Simulation summary

Formula & Space group & Case & Functional & Remark & Result \\
\hline
Be1 S5 Zn4(210) slab & I-4 & - & RPBE & - & ΔE_H (RPBE) 1.74 eV \\
Rb3Au3In & C2/m & - & r2SCAN & - & ΔEf -0.32 eV per atom \\
Mg2 O6 Sb1 Sc1 & R3 & neutral missing antimony atom (VSb) & r2SCAN+rVV10 & - & change in total supercell magnetisation on introducing a vacancy 1 μ_B \\
MnPt5Sn & P4/mmm & - & r2SCAN & - & bulk modulus K 193 GPa \\
Ba8 Bi4 O3(001) slab & I4/mmm & - & RPBE & relaxed again to a volume 8% larger than its try's & ΔE_H (RPBE) -0.35 eV; ΔE_ads(OH) at the RPBE level -0.27 eV; E_ads(H) − E_ads(OH) (RPBE) -0.08 eV \\
Br2 F2 Pb1 Sr1 & P4mm & - & HSE06 & - & magnetic moment per atom 0.00 μ_B/atom \\
Ir1 Ni3 Si4 & Pm & - & r2SCAN & - & calculated bandgap energy 0.00 eV \\
N2 Tl1 Y3 & P63/mmc & - & HSE06 & - & ΔEf -1.35 eV per atom \\
Ho2Mn2Co15 & R-3m & - & r2SCAN & - & crystallographic density Dx 9.07 g/cm³; energy relative to the most stable decomposition products 4 meV per atom; N(EF) 0.59 per eV per atom \\
S1 Sr2 Te1 & P4/mmm & - & r2SCAN+rVV10 & - & shear modulus 28 GPa; Young's modulus 69 GPa \\
Co1 Cu7 O28 Sr16 & P1 & - & r2SCAN+U & - & ΔEf -2.24 eV per atom \\
Al2 Ge1 Te1(110) slab & I-42d & - & the study of adsorption in HSE06+D4 (starting from r2SCAN's structures) & - & adsorption energy of hydrogen from HSE06 with the D4 dispersion correction -0.13 eV \\
Al23 B1 In8 P32 & P-42m & - & r2SCANh & - & magnetic moment per atom 0.00 μ_B/atom \\
Au1 Bi2 Zr6(11-20) slab & P-62m & - & r2SCAN & - & specific surface energy 1.48 J/m^2 \\
Ba1 Ge1 Pd1 & P213 & - & r2SCAN & - & ΔEf -0.83 eV per atom \\
O16 Ru1 Sn7 & R-3 & - & r2SCANh & - & ΔEf -1.66 eV per atom \\
Ba2 Sn1 Te3 & P-3m1 & - & r2SCAN+rVV10 & - & shear modulus 20 GPa; Young's modulus 50 GPa \\
MoIr2 & Pnma & (103) surface & r2SCAN & - & work function 4.93 eV \\
NaCuIn2Te4 & I-4 & - & r2SCAN+rVV10 & - & mean atomic volume 33.4 Å3/atom \\
La5AlSi2O13 & Pm & - & r2SCAN & - & ΔEf -3.60 eV per atom \\
Pb16Ti15WO48 & I4mm & - & r2SCAN & - & mean atomic volume 13.0 Å3/atom \\
Br4 Na2 Zn1 & Pnma & element: Br & r2SCAN & - & average Br 3d5/2 screening shift 0.94 eV \\
melilite-type Ca2MgSi2O7 & - & - & HSE06 & - & calculated smallest valence-to-conduction band separation at the same k-point 6.77 eV \\
CuIn5O8 & F-43m & - & r2SCAN+rVV10 & - & ΔEf -1.65 eV per atom \\
Nb3Mo3SnSi & R3 & (01-12) surface & r2SCAN & - & specific surface energy 2.48 J/m^2 \\
Ir3 Mn1 Y2 & P63/mmc & - & r2SCAN & - & magnetic moment per atom 0.00 μ_B/atom \\
Mg3 O7 Ru2 & Cmc21 & - & r2SCAN & - & magnetic moment per atom 0.00 μ_B/atom \\
Be1 O4 Zn3(102) slab & I-42m & - & r2SCAN & - & ionization potential (IP) 6.34 eV \\
Se24 Zr13 & R-3 & - & r2SCAN+rVV10 & - & mean atomic volume 25.0 Å3/atom \\
Al47 Mn1 Sc16 & I4/mmm & - & PBEsol & - & maximum local magnetic moment 2.75 μ_B; saturation magnetic polarisation Js 0.00 T; absolute value of the spin polarization at EF 0.00 %; energy advantage of parallel spin alignment over the best alternative arrangement -5 meV per magnetic atom \\
Ho1 O6 Sb1 Sr2 & Fm-3m & - & r2SCAN & - & mean atomic volume 14.2 Å3/atom \\
Ag2 Ga1 In1 Se2 Te2 & C2 & - & a learned potential, on slabs that it relaxed and DFT didn't & - & area-weighted surface energy of the Wulff shape (MLIP-relaxed slabs, no DFT relaxation) 0.43 J/m^2; Wulff area fraction of the main facet family from slabs relaxed with a machine-learning potential but not with DFT 35 %; equilibrium morphology flatness from MLFF-optimised slabs without DFT re-optimisation 1.135; equilibrium crystal shape (ECS) elongation from MLFF-relaxed slabs without DFT relaxation 1.14; Wulff particle sphericity Ψ (surface slabs relaxed by a machine-learning force field, not DFT) 0.92 \\